CaN2(100) surface (I4/mmm), film thickness 5.3 Å
functional: DFT-r2SCAN
mean NN distance: 1.628 angstrom
distance between the top and bottom atomic planes of the slab: 3.834 angstrom
shortest interatomic distance: 1.192 angstrom

DyTaO4 (P2/c)
functional: MACE-MPA-0 (machine-learned potential)
remark: not the ground state
formation energy per atom: -3.5 eV per atom

CoFe2Mn2(110) surface (C2/m), film thickness 11.1 Å
functional: DFT-PBEsol
γ_surf: 3.2 J m-2

tetragonal rutile VO2(100) surface, film thickness 6.8 Å
functional: DFT-PBEsol
E_vac − E_F: 5.7 eV
lab value: VO2 (P21/c): work function = 4.81 eV

ScInZr2N4 (R3m), neutral In-on-Zr antisite (site 1 of 2), 32-atom cell
functional: DFT (LDA)
DOS within ~0.4 eV of E_F: 0.179 states/eV per atom

K2Mg2SbAs (C2/c), S substituting for As, 1 in 4
functional: DFT-r2SCAN
remark: doubtful
ΔE_sub: 0.2 eV

SrCaOsH6 (F-43m)
functional: MACE-MPA-0+D3(BJ) (machine-learned potential)
v_t (polycrystal): 2.763 km s⁻¹
Debye temperature Θ_D from the average sound velocity: 407.6 K

ZnMgSiO4 (Imma), neutral oxygen interstitial, supercell size: 28 atoms, reference: pure elements
functional: optB88-vdW
remark: doubtful: it includes the strain energy of another functional's geometry
formation enthalpy: 1.3 eV